First-principles data

With DFT (PBEsol), we obtain for SrSiO3 (Pm-3m) (-2.4% uniaxial strain along [110]) (remark: without LO-TO splitting) an ω_max(Γ) of 681 cm⁻¹.

Calculations on BaAg3Si (I4mm) with DFT (PBEsol) (remark: without LO-TO splitting) yield an ω_max(Γ) of 275 cm⁻¹.

With B1WC, we obtain for cubic YOF (F-43m, no. 216) (remark: without LO-TO splitting) an ω_max(Γ) of 441 cm⁻¹.

Calculations on NbVTa2 (Fm-3m, no. 225) with MACE-MPA-0 (machine-learned potential) (remark: without LO-TO splitting) yield an ω_max(Γ) of 179 cm⁻¹.

With HSE06 hybrid DFT, we obtain for HfZrMoCu (F-43m, no. 216) (remark: without LO-TO splitting) an ω_max(Γ) of 193 cm⁻¹.

With MACE-MPA-0 (machine-learned potential), we obtain for CrAl4 (Im-3m, no. 229) (remark: without LO-TO splitting) an ω_max(Γ) of 359 cm⁻¹.

With HSE06 hybrid DFT, we obtain for Ca2LaInN (P4/mmm) (remark: without LO-TO splitting) an ω_max(Γ) of 235 cm⁻¹.

Calculations on V4IrAu (P4/mmm) with PET-OMat-S (machine-learned potential) (remark: without LO-TO splitting) yield an ω_max(Γ) of 287 cm⁻¹.

Calculations on Al4AsSb3 (P3m1, no. 156) (+3% uniaxial strain along [0001]) with r2SCAN meta-GGA (remark: without LO-TO splitting) yield an ω_max(Γ) of 344 cm⁻¹.

With r2SCAN meta-GGA, we obtain for Cu4P (I4/m, no. 87) (remark: without LO-TO splitting) an ω_max(Γ) of 224 cm⁻¹.

With PET-OMAD-S (machine-learned potential), we obtain for Ti3Ir (Cmcm, no. 63) (remark: without LO-TO splitting) an ω_max(Γ) of 299 cm⁻¹.

With DFT (PBEsol), we obtain for Al2Cu2S2TeSe (Cm) (on the lattice of Sc2Cu2S2TeSe) (remark: without LO-TO splitting) an ω_max(Γ) of 371 cm⁻¹.

Calculations on Ag2GaAlO4 (P-3m1, no. 164) with DFT (PBEsol) (remark: without LO-TO splitting) yield an ω_max(Γ) of 722 cm⁻¹.

With r2SCAN meta-GGA, we obtain for Ga4NP2As (P-4m2, no. 115) (remark: without LO-TO splitting) an ω_max(Γ) of 468 cm⁻¹.

With HSE06+D3(BJ), we obtain for SbBr3 (P-1) (at 1 GPa) (remark: without LO-TO splitting) an ω_max(Γ) of 231 cm⁻¹.

With vdW-DF2, we obtain for Cu2SnBr6 (R-3, no. 148) (remark: without LO-TO splitting) an ω_max(Γ) of 184 cm⁻¹.

With r2SCAN meta-GGA, we obtain for IrPdCuGa (F-43m, no. 216) (+2% biaxial strain in the (001) plane) (remark: without LO-TO splitting) an ω_max(Γ) of 207 cm⁻¹.

With r2SCAN meta-GGA, we obtain for Ga7AlAs7Bi (R3m, no. 160) (remark: without LO-TO splitting) an ω_max(Γ) of 373 cm⁻¹.

With vdW-DF2, we obtain for Sr2NH (P-3m1) (remark: without LO-TO splitting) an ω_max(Γ) of 696 cm⁻¹.

With DFT (PBEsol), we obtain for Al5P3As2 (Imm2) (remark: without LO-TO splitting) an ω_max(Γ) of 436 cm⁻¹.

Calculations on MgMnP (P4/nmm, no. 129) with r2SCAN meta-GGA (remark: without LO-TO splitting) yield an ω_max(Γ) of 338 cm⁻¹.

With HISS, we obtain for NiAs-type NbS (P63/mmc, no. 194) (remark: without LO-TO splitting) an ω_max(Γ) of 399 cm⁻¹.

Calculations on ScTa3Nb4 (P4/mmm) with PET-OMat-S (machine-learned potential) (remark: without LO-TO splitting) yield an ω_max(Γ) of 209 cm⁻¹.

With HSE06 hybrid DFT, we obtain for Al3B2P3As2 (R3m, no. 160) (+1.5% biaxial strain in the (0001) plane, other dimensions held) (remark: without LO-TO splitting) an ω_max(Γ) of 750 cm⁻¹.

Calculations on KTaF6 (Fm-3m) (on the lattice of RbTaF6) with PBEsol+D3(BJ)-ATM (remark: without LO-TO splitting) yield an ω_max(Γ) of 672 cm⁻¹.

Calculations on Ba2ScO3F (P4/nmm, no. 129) (-2.4% uniaxial strain along [001], other dimensions held) with DFT (PBEsol) (remark: without LO-TO splitting) yield an ω_max(Γ) of 607 cm⁻¹.

Calculations on Mg2HgZn2Se5 (R3m, no. 160) (+1% uniaxial strain along [11-20]) with PET-OMat-S+D3(BJ) (machine-learned potential) (remark: without LO-TO splitting) yield an ω_max(Γ) of 326 cm⁻¹.

With HSE06 hybrid DFT, we obtain for Cs2Cu2Cl2IBr (Amm2, no. 38) (+1.5% uniaxial strain along [001]) (remark: without LO-TO splitting) an ω_max(Γ) of 228 cm⁻¹.

With r2SCAN meta-GGA, we obtain for half-Heusler TiPdSn (F-43m, no. 216) (remark: without LO-TO splitting) an ω_max(Γ) of 219 cm⁻¹.

Calculations on ZnP2 (I4122, no. 98) with PET-MAD-S 1.6 (machine-learned potential) (remark: without LO-TO splitting) yield an ω_max(Γ) of 458 cm⁻¹.

With Stillinger-Weber (force field), we obtain for CdHgSeTe (Pm, no. 6) (remark: without LO-TO splitting) an ω_max(Γ) of 233 cm⁻¹.

Calculations on Ti3Pt3Ge2Pb (I-4m2) with DFT (PBEsol) (remark: without LO-TO splitting) yield an ω_max(Γ) of 284 cm⁻¹.